Task: estimate the rev-vdW-DF2 result for an ordered monolayer of the carboxylic acid C7HF5O2 (R-COOH → RCOO* + ½ H2, R = pentafluorophenyl) on clean (110) facet of NiAl (coverage 3.46 molecules nm⁻², 2 per surface cell) (remark: this kind of calculation missed its lab check; such tilts were far too large).
Answer: average chain tilt angle with respect to the surface normal 11 deg

Q: What does rev-vdW-DF2 give for an ordered monolayer of the thiol C11H25NS (R-SH → RS* + H*, R = 11-aminoundecyl, H* on a surface anion) on clean monoclinic WO<sub>3</sub>(001) (coverage 3.69 molecules nm⁻², 2 per surface cell) (remark: this kind of calculation missed its lab check; such tilts were far too large; protons moved, so the layer isn't quite the equation's product)?
A: The average chain tilt angle with respect to the surface normal is 50 deg.

Task: estimate the rev-vdW-DF2 result for an ordered monolayer of the sulfonic acid C10H5F17O3S (R-SO3H → RSO3* + ½ H2, R = 1H,1H,2H,2H-perfluorodecyl) on bare RuAl(110) (3.19 molecules per nm², 2 per cell) (remark: this kind of calculation missed its lab check; r2SCAN+rVV10's magnetism here may be an artefact; such tilts were far too large).
Answer: average chain tilt angle with respect to the surface normal 37.5 deg

Q: What does rev-vdW-DF2 give for an ordered monolayer of the phosphonic acid C12H11O3P (R-PO(OH)2 → RPO3H* + ½ H2, R = biphenyl-4-yl) on bare Ni(111) (4.81 molecules per nm², 2 per cell) (remark: this kind of calculation missed its lab check; such tilts were far too large)?
A: The average chain tilt angle with respect to the surface normal is 26 deg.

Q: What does rev-vdW-DF2 give for an ordered monolayer of the alkyne C8H6 (R-C≡CH → RCC* + ½ H2, R = phenyl) on clean (100) facet of TiN (coverage 4.48 molecules nm⁻², 2 per surface cell) (remark: this kind of calculation missed its lab check; such tilts were far too large)?
A: The average chain tilt angle with respect to the surface normal is 30 deg.